the aqueous cleavage of the Si-O bond of Si(OSiH3)3-OSiH3 (a cluster model of SiO2) by H2F3⁻, 3 further explicit waters, etchant at 1 mol/L, associative path by ωB97M-V/SMD//B3LYP-D4 (remark: this method missed its lab check) -> electronic energy of the reactant complex relative to the separated reactants -40.3 kJ/mol, electronic energy of the first transition state relative to the separated reactants (Si-F forms) -32.2 kJ/mol, electronic energy of the first intermediate relative to the separated reactants (adduct) -47.8 kJ/mol, electronic energy of the second transition state relative to the separated reactants (H transfer) -34.4 kJ/mol, electronic energy of the second intermediate relative to the separated reactants (adduct) -39.0 kJ/mol, electronic energy of the third transition state relative to the separated reactants (Si-O breaks) -27.7 kJ/mol
the aqueous cleavage of the Si-O bond of Si(OH)2F-OSi(OH)3 (a cluster model of SiO2) by HF2⁻ with NH4⁺, 3 further explicit waters, etchant at 1 mol/L, its parts already together, associative path by ωB97M-V/SMD//B3LYP-D4 (remark: this method missed its lab check) -> electronic energy of the reactant complex relative to the separated reactants -73.2 kJ/mol
aqueous oxidation of the Si-H bond of SiH-H on an edge of a ten-atom cage cut from silicon and capped with H, as on a (100) face (a cluster model of silicon) by ClO⁻, 1 M etchant, +3 explicit H2O, multi-step oxidation by ωB97M-V/SMD//B3LYP-D4 (remark: this method missed its lab check) -> electronic energy of the reactant complex relative to the separated reactants -37.6 kJ/mol, electronic energy of the first transition state relative to the separated reactants (Si-O forms) -24.0 kJ/mol, electronic energy of the intermediate relative to the separated reactants (adduct) -20.8 kJ/mol, electronic energy of the second transition state relative to the separated reactants (H-O forms, Si-H breaks and O-Cl breaks) 32.4 kJ/mol, electronic energy of the product complex relative to the separated reactants -444.8 kJ/mol
acidic hydrolysis of Si(C2H5)(CH3)2-OSiH3 at the Si-O bond by H3O⁺ in water (cluster model of a silylated oxide or low-k film), explicit solvation by 3 extra waters, 1 molar etchant, direct channel, not via an adduct by ωB97M-V/SMD//B3LYP-D4 (remark: this method missed its lab check; probably too high, as the hydronium must stay beside the bond) -> electronic energy of the reactant complex relative to the separated reactants -30.9 kJ/mol, electronic energy of the transition state relative to the separated reactants (Si-O forms, Si-O breaks and 2 H transfers) 35.7 kJ/mol, electronic energy of the product complex relative to the separated reactants -16.7 kJ/mol
Ti–O bond cleavage in Ti(OH)3-OTi(OH)3 (a cluster model of TiO2) by OH⁻ in aqueous solution, with 6 extra water molecules treated explicitly, 1 mol L⁻¹ etchant, via hydrolysis by ωB97M-V/SMD//B3LYP-D4 (remark: this method missed its lab check; includes the metal's uptake of water; the metal may hold too few waters; forms with a further bridge, which can be much lower, were left out) -> electronic energy of the reactant complex relative to the separated reactants -136.1 kJ/mol, electronic energy of the transition state relative to the separated reactants (Ti-O breaks) -100.5 kJ/mol, electronic energy of the product complex relative to the separated reactants -107.9 kJ/mol
aqueous cleavage of the Si-O bond of Si(C(CH3)3)(CH3)2-OSiH3 (a cluster model of a silylated oxide or low-k film) by HF with H3O⁺, with 3 extra waters treated explicitly, 1 mol L⁻¹ preassembled etchant, direct pathway involving no adduct by ωB97M-V/SMD//B3LYP-D4 (remark: this method missed its lab check) -> electronic energy of the reactant complex relative to the separated reactants -36.9 kJ/mol, electronic energy of the transition state relative to the separated reactants (Si-F forms, Si-O breaks and 3 H transfers) 32.7 kJ/mol, electronic energy of the product complex relative to the separated reactants -51.0 kJ/mol
HCl-induced splitting of InCl2(H2O)-NHIn(OH)2(H2O) (InN model cluster) at its In–N bond under aqueous conditions, explicit solvation by 3 extra waters, 1 molar etchant in preassociated form, bond from metal to entering group formed first by ωB97M-V/SMD//B3LYP-D4 (remark: this method missed its lab check; includes the metal's uptake of water; the metal may hold too few waters; forms with a further bridge, which can be much lower, were left out) -> electronic energy of the reactant complex relative to the separated reactants -151.0 kJ/mol, electronic energy of the first transition state relative to the separated reactants (In-Cl forms) -135.2 kJ/mol, electronic energy of the intermediate relative to the separated reactants (with the bond whole and a new group other than water on the metal) -158.1 kJ/mol, electronic energy of the second transition state relative to the separated reactants (In-N breaks and 2 H transfers) -88.9 kJ/mol, electronic energy of the product complex relative to the separated reactants -170.7 kJ/mol
aqueous cleavage of the Si-Si bond of SiH2(NH2)-SiH3 (a cluster model of silicon-rich nitride) by F⁻, associative attack at 1 molar etchant, with 3 more water molecules included explicitly by ωB97M-V/SMD//B3LYP-D4 (remark: this method missed its lab check) -> electronic energy of the reactant complex relative to the separated reactants -30.4 kJ/mol, electronic energy of the first transition state relative to the separated reactants (Si-F forms) -17.1 kJ/mol, electronic energy of the first intermediate relative to the separated reactants (adduct) -34.7 kJ/mol, electronic energy of the second transition state relative to the separated reactants (H transfer) -13.3 kJ/mol, electronic energy of the second intermediate relative to the separated reactants (adduct) -28.4 kJ/mol, electronic energy of the third transition state relative to the separated reactants (Si-O forms) -6.4 kJ/mol
Si-O bond scission of the OSG cluster model Si(CH3)2(OH)-OSiH3 by aqueous HO2⁻ (the HO2⁻ O-O bond preserved), associative attack at 1 molar etchant, with 3 more water molecules included explicitly by ωB97M-V/SMD//B3LYP-D4 (remark: this method missed its lab check) -> electronic energy of the reactant complex relative to the separated reactants -59.0 kJ/mol, electronic energy of the first transition state relative to the separated reactants (Si-O forms) -25.8 kJ/mol, electronic energy of the intermediate relative to the separated reactants (adduct) -38.8 kJ/mol, electronic energy of the second transition state relative to the separated reactants (Si-O breaks) -13.0 kJ/mol, electronic energy of the product complex relative to the separated reactants -53.3 kJ/mol
aqueous reaction of water with the TiO2 model cluster Ti(OH)3-OTi(OH)3 that breaks the Ti–O bond, 1 extra explicit H2O, pure water, hydrolysis by ωB97M-V/SMD//B3LYP-D4 (remark: this method missed its lab check; includes the metal's uptake of water; the metal may hold too few waters; forms with a further bridge, which can be much lower, were left out) -> electronic energy of the reactant complex relative to the separated reactants -48.7 kJ/mol, electronic energy of the transition state relative to the separated reactants (Ti-O breaks) -12.9 kJ/mol, electronic energy of the product complex relative to the separated reactants -10.9 kJ/mol
aqueous Si–N cleavage of the SiF3-NHSiF3 cluster model of SiN_x with water as the reactant and H3PO4 as the promoter, associative attack at 1 molar etchant, with 3 more water molecules included explicitly by ωB97M-V/SMD//B3LYP-D4 (remark: this method missed its lab check) -> electronic energy of the reactant complex relative to the separated reactants -34.9 kJ/mol, electronic energy of the first intermediate relative to the separated reactants (adduct) -63.6 kJ/mol, electronic energy of the second transition state relative to the separated reactants (Si-O forms and H transfer) -45.0 kJ/mol, electronic energy of the second intermediate relative to the separated reactants (adduct) -74.2 kJ/mol, electronic energy of the third transition state relative to the separated reactants (2 H transfers) -45.9 kJ/mol, electronic energy of the third intermediate relative to the separated reactants (adduct) -99.6 kJ/mol
the aqueous cleavage of the V-O bond of VO(OH)2-OVO(OH)2 (a cluster model of V2O5) by F⁻, 3 further explicit waters, etchant at 1 mol/L, a path on which the metal first binds the new group by ωB97M-V/SMD//B3LYP-D4 (remark: this method missed its lab check; a structure keeps a stray imaginary mode; includes the metal's uptake of water; the metal may hold too few waters; forms with a further bridge, which can be much lower, were left out) -> electronic energy of the reactant complex relative to the separated reactants -78.0 kJ/mol
the aqueous cleavage of the Ge-Si bond of Ge(SiH3)2(OH)-SiH3 (a cluster model of SiGe) by HF2⁻ with NH4⁺, 3 further explicit waters, etchant at 1 mol/L, its parts already together, direct path with no adduct by ωB97M-V/SMD//B3LYP-D4 (remark: this method missed its lab check) -> electronic energy of the reactant complex relative to the separated reactants -32.3 kJ/mol, electronic energy of the intermediate relative to the separated reactants (with the bond broken and a new group on the center) 98.2 kJ/mol, electronic energy of the second transition state relative to the separated reactants (2 H transfers) 107.5 kJ/mol, electronic energy of the product complex relative to the separated reactants -66.8 kJ/mol
aqueous silicon–hydrogen bond oxidation in the SiH(SiH3)(OH)–H cluster model of Si with HO2⁻ as the oxidant, 1 M etchant, +3 explicit H2O, multi-step oxidation by ωB97M-V/SMD//B3LYP-D4 (remark: this method missed its lab check) -> electronic energy of the reactant complex relative to the separated reactants -64.7 kJ/mol, electronic energy of the first transition state relative to the separated reactants (Si-O forms) -44.8 kJ/mol, electronic energy of the intermediate relative to the separated reactants (adduct) -63.5 kJ/mol, electronic energy of the product complex relative to the separated reactants -513.1 kJ/mol
aqueous Si–N cleavage of the Si(NHSiH3)2(NH2)-NHSiH3 cluster model of SiN_x with water as the reactant and NH3 as the promoter, associative attack at 1 molar etchant, with 3 more water molecules included explicitly by ωB97M-V/SMD//B3LYP-D4 (remark: this method missed its lab check) -> electronic energy of the reactant complex relative to the separated reactants -42.4 kJ/mol, electronic energy of the first transition state relative to the separated reactants (Si-O forms and H transfer) -5.2 kJ/mol, electronic energy of the first intermediate relative to the separated reactants (adduct) -18.1 kJ/mol, electronic energy of the second transition state relative to the separated reactants (H transfer) -3.5 kJ/mol, electronic energy of the second intermediate relative to the separated reactants (adduct) -71.2 kJ/mol, electronic energy of the third transition state relative to the separated reactants (H transfer) -7.3 kJ/mol